Calculated properties

Task: estimate the HSE06 result for titanium substituting for silicon with added hydrogen close to the interface between Si4O5N2 and Si(001) (3.1 Å from interface 1 on the Si side) (remark: one site in one model; the passivant doesn't stay bonded at the defect; includes a wider rearrangement of the stack; not checked against measurements).
Answer: binding energy (positive = bound) relative to interstitial H located 5.5 Å into the Si, with the Fermi level at the Si valence band maximum 0.71 eV